Calculated properties

Within r2SCAN+SOC, LaRh3Ga2 in P6/mmm, #191 (structure optimized with r2SCAN) is found to have a ρλ along the a axis at constant λ of 24.1 ×10⁻¹⁶ Ω m², a (ρ₀λ)_c, constant mean free path of 5.66 ×10⁻¹⁶ Ω m² and a resistivity times electron mean free path (same λ for all states, from the directional mean of the conductivity) of 11.6 ×10⁻¹⁶ Ω m². Within r²SCAN, tetragonal BaNi2As2 (structure optimized with r2SCAN) is found to have a ρλ along the a axis at constant λ of 8.96 ×10⁻¹⁶ Ω m², a (ρ₀λ)_c, constant mean free path of 29.5 ×10⁻¹⁶ Ω m² and a resistivity times electron mean free path (same λ for all states, from the directional mean of the conductivity) of 11.7 ×10⁻¹⁶ Ω m². Within PBEsol, FeB-type titanium monosilicide (relaxed using the r2SCAN functional, b the shortest axis and a the longest) is found to have a ρλ along the a axis at constant λ of 30.7 ×10⁻¹⁶ Ω m², a (ρ₀λ)_b, constant mean free path of 28.8 ×10⁻¹⁶ Ω m², a (ρ₀λ)_c, constant mean free path of 30.2 ×10⁻¹⁶ Ω m² and a resistivity times electron mean free path (same λ for all states, from the directional mean of the conductivity) of 29.9 ×10⁻¹⁶ Ω m². PdSn3 in Cmce, #64 (relaxed using the r2SCAN functional, b the shortest axis and a the longest) was studied in HSE06, where its ρλ along the a axis at constant λ equals 17.5 ×10⁻¹⁶ Ω m², its (ρ₀λ)_b, constant mean free path equals 17.9 ×10⁻¹⁶ Ω m², its (ρ₀λ)_c, constant mean free path equals 20.4 ×10⁻¹⁶ Ω m² and its resistivity times electron mean free path (same λ for all states, from the directional mean of the conductivity) equals 18.5 ×10⁻¹⁶ Ω m². A15 Mo3Os (structure optimized with r2SCAN) was studied in HSE06, where its ρλ at constant λ equals 8.70 ×10⁻¹⁶ Ω m². Within PBEsol, BaRu2Ge2 in Fddd, #70 (structure optimized with r2SCAN, axes chosen so that c > b > a) is found to have a ρλ along the a axis at constant λ of 47.2 ×10⁻¹⁶ Ω m², a (ρ₀λ)_b, constant mean free path of 36.0 ×10⁻¹⁶ Ω m², a (ρ₀λ)_c, constant mean free path of 81.9 ×10⁻¹⁶ Ω m² and a resistivity times electron mean free path (same λ for all states, from the directional mean of the conductivity) of 49.0 ×10⁻¹⁶ Ω m². LaPd in Cmcm (r2SCAN structure, axes a < c < b) was studied in r²SCAN, where its ρλ along the a axis at constant λ equals 13.0 ×10⁻¹⁶ Ω m², its (ρ₀λ)_b, constant mean free path equals 16.7 ×10⁻¹⁶ Ω m², its (ρ₀λ)_c, constant mean free path equals 9.27 ×10⁻¹⁶ Ω m² and its resistivity times electron mean free path (same λ for all states, from the directional mean of the conductivity) equals 12.3 ×10⁻¹⁶ Ω m². 1T-tantalum carbosulfide (structure optimized with r2SCAN) was studied in r2SCAN+SOC (remark: without dispersion, so weakly bound layers or chains may lie too far apart), where its ρλ along the a axis at constant λ equals 13.8 ×10⁻¹⁶ Ω m², its (ρ₀λ)_c, constant mean free path equals 488 ×10⁻¹⁶ Ω m² and its resistivity times electron mean free path (same λ for all states, from the directional mean of the conductivity) equals 20.5 ×10⁻¹⁶ Ω m². η-TiNi3 (structure optimized with r2SCAN) was studied in PBEsol, where its ρλ along the a axis at constant λ equals 59.8 ×10⁻¹⁶ Ω m², its (ρ₀λ)_c, constant mean free path equals 31.7 ×10⁻¹⁶ Ω m² and its resistivity times electron mean free path (same λ for all states, from the directional mean of the conductivity) equals 46.1 ×10⁻¹⁶ Ω m². LaRhSn in P-62m, #189 (structure optimized with r2SCAN) was studied in PBEsol, where its ρλ along the a axis at constant λ equals 22.2 ×10⁻¹⁶ Ω m², its (ρ₀λ)_c, constant mean free path equals 18.3 ×10⁻¹⁶ Ω m² and its resistivity times electron mean free path (same λ for all states, from the directional mean of the conductivity) equals 20.7 ×10⁻¹⁶ Ω m². Within HSE06, B20 PtAl in P213 (remark: not checked against measurements) is found to have a ρλ at constant λ of 38.9 ×10⁻¹⁶ Ω m². Within LAK, LuNi4As2 in P42/mnm, #136 (structure optimized with r2SCAN) is found to have a ρλ along the a axis at constant λ of 22.5 ×10⁻¹⁶ Ω m², a (ρ₀λ)_c, constant mean free path of 11.4 ×10⁻¹⁶ Ω m² and a resistivity times electron mean free path (same λ for all states, from the directional mean of the conductivity) of 17.0 ×10⁻¹⁶ Ω m². HfPtGa in P-62c (r2SCAN structure) was studied in r2SCAN+SOC, where its ρλ along the a axis at constant λ equals 100 ×10⁻¹⁶ Ω m², its (ρ₀λ)_c, constant mean free path equals 24.8 ×10⁻¹⁶ Ω m² and its resistivity times electron mean free path (same λ for all states, from the directional mean of the conductivity) equals 49.7 ×10⁻¹⁶ Ω m². Ta3B4 in Immm, #71 (structure optimized with r2SCAN, axes chosen so that c > b > a) was studied in PBEsol, where its ρλ along the a axis at constant λ equals 8.78 ×10⁻¹⁶ Ω m², its (ρ₀λ)_b, constant mean free path equals 10.7 ×10⁻¹⁶ Ω m², its (ρ₀λ)_c, constant mean free path equals 12.5 ×10⁻¹⁶ Ω m² and its resistivity times electron mean free path (same λ for all states, from the directional mean of the conductivity) equals 10.5 ×10⁻¹⁶ Ω m². Within r²SCAN, CsHg in P-1 (r2SCAN structure, axes a < b < c) is found to have a resistivity times electron mean free path (same λ for all states, from the directional mean of the conductivity) of 46.2 ×10⁻¹⁶ Ω m². Within PBEsol, Zr5CuSn3 in P63/mcm, #193 (structure optimized with r2SCAN) is found to have a ρλ along the a axis at constant λ of 36.2 ×10⁻¹⁶ Ω m², a (ρ₀λ)_c, constant mean free path of 10.7 ×10⁻¹⁶ Ω m² and a resistivity times electron mean free path (same λ for all states, from the directional mean of the conductivity) of 20.2 ×10⁻¹⁶ Ω m².